Computed values

formula, case, method, remark, result
(0001) surface of β-Si3N4 terminated by F (6.0 nm⁻²) and NH (6.0 nm⁻²), "etch step (*N)2(*NH)SiF + HF(g) → (*N)2SiF2···*NH2 (HF adding across the Si-N back bond (to *NH)), 1.50 nm² cell", r2SCAN+rVV10, -, bond length d_Si–F in the product for the bond formed in the reaction 1.66 Å; bond length d_N–H in the product for the bond formed in the reaction 1.02 Å
hydroxylated α-cristobalite SiO2(101) with 4.9 single silanols per nm², "etch step (*CH2)(*O)2SiF + CH3F(g) → (*O)2SiF2 + *CH2(CH3) (CH3F breaking the Si-C back bond; CH2 in place of one of the site's O neighbours), 1.63 nm² cell", r2SCAN+rVV10, the product probably lies well above its usual form, bond distance of the new Si–F bond in the final state 1.57 Å; length of the new C-C bond in the product 1.53 Å